{"formula": "TiRhCoTl", "sg": "F-43m", "xc": "SevenNet-0 (machine-learned potential)", "v_L (polycrystal) [km s⁻¹]": 3.985, "isotropic aggregate V_S [km s⁻¹]": 1.041, "Debye temperature (elastic) [K]": 141.4}